First-principles data

- α-cristobalite SiO2(101) with 4.9 single silanols per nm², band of the Si-O stretch of O bonded to Hf and Si (mixed with the Hf-O stretch of O bonded to Hf and Si; one mode per cell) at the reacting site after the step O-HfCl3* + H2O → O-HfCl2(OH)* + HCl (earlier: HfCl4 binds at O-H and loses Cl as HCl), 1.6 nm² cell: rev-vdW-DF2 (remark: the product may have lower forms) mean length of the bonds involved in the stretch 1.634 Å